DFT results

[r2SCAN-D4//ωB97X-D3(BJ)] the reactant complex of the gas-phase ligand exchange MoOCl3 + Al(C2H5)3 → MoO(C2H5)Cl2 + Al(C2H5)2Cl, doublet (remark: not checked against measurements): enthalpy at 298 K relative to the separated reactants = -55.7 kJ/mol
[PW6B95-D3(BJ)//ωB97X-D3(BJ)] reaction intermediate along the gas-phase insertion pathway from WF6 and SiHCl to W(SiHClF)F5, singlet, with both the old and the new bonds, off the path (remark: not checked against measurements): enthalpy at 298 K relative to the separated reactants = -55.7 kJ/mol
[PW6B95-D3(BJ)//ωB97X-D3(BJ)] product complex of the gas-phase abstraction Cu(P(CH3)3)Cp + O → Cu(P(CH2)(CH3)2)Cp + OH, triplet (remark: not checked against measurements): enthalpy at 298 K relative to the separated reactants = -172.3 kJ/mol
[r2SCAN-D4//ωB97X-D3(BJ)] reactant complex of the gas-phase protolysis Mo((CH3)3CN)2(N(CH3)2)2 + CH3OH → Mo((CH3)3CN)2(N(CH3)2)(CH3O) + HN(CH3)2, singlet (remark: not checked against measurements): enthalpy at 298 K relative to the separated reactants = -29.2 kJ/mol
[PBE0-D3(BJ)//ωB97X-D3(BJ)] reactant complex of the gas-phase abstraction Ir(EtCp)(CO)2 + Cl → Ir(cyclo[C(CH2CH2)CHCHCHCH])(CO)2 + HCl, doublet (remark: not checked against measurements): enthalpy at 298 K relative to the separated reactants = -136.0 kJ/mol
[ωB97M-V//ωB97X-D3(BJ)] intermediate minimum on the potential energy surface for the gas-phase ligand exchange W(CH3)3F3 + Al(CH3)3 → W(CH3)4F2 + Al(CH3)2F, singlet, with both the old and the new bonds (remark: not checked against measurements): enthalpy at 298 K relative to the separated reactants = -86.6 kJ/mol
[PW6B95-D3(BJ)//ωB97X-D3(BJ)] the reactant complex of the gas-phase ligand exchange NiCl2 + SiH2Cl2 → NiHCl + SiHCl3, triplet (remark: not checked against measurements): enthalpy at 298 K relative to the separated reactants = -39.7 kJ/mol
[ωB97M-V//ωB97X-D3(BJ)] product complex of the gas-phase ligand exchange Rh(acac)(cod) + SiCl4 → Rh(cod)Cl + SiCl3OC(CH3)(CHC(CH3)(O)), singlet; acac: acetylacetonate, cod: 1,5-cyclooctadiene (remark: not checked against measurements): enthalpy at 298 K relative to the separated reactants = -44.2 kJ/mol